Calculated properties

| Compound | System | Theory | Remark | Segregation energy from a substitutional site in bulk Ir (negative if bound) [eV] |
|---|---|---|---|---|
| F at a Σ = 5 (001) twist boundary in fcc Ir | solute on the Ir site 0.4 Å away from the interface plane, boundary area of 0.74 nm² per solute atom | r²SCAN | this method missed its lab check | -1.64 |